Computed values

Compound	Case	Functional	Remark	Specific resistance added to the clean boundary's [fΩ m²]	Specific resistance [fΩ m²]	Mean electron reflection probability [%]	Landauer conductance per area [×10¹⁵ S/m²]
N at the Σ9 (114)[1-10] symmetric tilt grain boundary in bcc Mo	interstitial, 2.37 solute atoms/nm²	r2SCAN + Landauer transport	this method missed its lab check on pure metals' clean boundaries	0.078	0.968	54.3	0.5612